Q: What does LAK give for AuSbSSe (R3m) (at 4 GPa)?
A: The mean electron effective mass is 0.27 electron masses.

Q: What does DFT-LDA give for ThO2 (Fm-3m) (biaxial ε∥ = -1%, (001) plane) (remark: doubtful)?
A: The mean electron effective mass is 1.49 electron masses.

Q: What does DFT (PBE) give for Ti2N2O (Cmc2_1)?
A: The mean electron effective mass is 0.94 electron masses.

Task: estimate the DFT (PBE) result for BaSrMn2O6 (P-6m2) (+2.4% uniaxial strain along [1-100]) (remark: not the ground state; doubtful: the gap is so narrow that the bands may be inverted).
Answer: mean electron effective mass 0.84 electron masses

Q: What does DFT (PBE) give for ZnCdS2 (R3m) (-1.6% [0001] uniaxial strain)?
A: The mean electron effective mass is 0.15 electron masses.

Q: What does vdW-DF-cx give for rhombohedral TiBaO3 (R3m) (+2.4% (0001) biaxial strain, out-of-plane dimension fixed)?
A: The mean electron effective mass is 1.74 electron masses.
Experiment gives unstrained TiBaO3 (phase not stated) an electron mass of 10 m_e (smallest effective mass, slightly oxygen-deficient).

Task: estimate the DFT (PBEsol) result for Nb2GeO6 (P-3m1) (remark: doubtful).
Answer: mean electron effective mass 1.29 electron masses

Task: estimate the GLLB-SC result for GeSn5N8 (Pm).
Answer: mean electron effective mass 0.14 electron masses

Task: estimate the r2SCAN+D3(BJ) result for Sn3GeO8 (P2/m).
Answer: mean electron effective mass 0.30 electron masses

Q: What does vdW-DF-C09 give for cubic ZrPbO3?
A: The mean electron effective mass is 0.27 electron masses.

Task: estimate the DFT (PBEsol) result for InAlO3 (R32) (+2.25% uniaxial strain along [0001]).
Answer: mean electron effective mass 0.26 electron masses

Q: What does optB88-vdW give for ZnMg5O6 (Cmmm) (under 5 GPa pressure)?
A: The mean electron effective mass is 0.33 electron masses.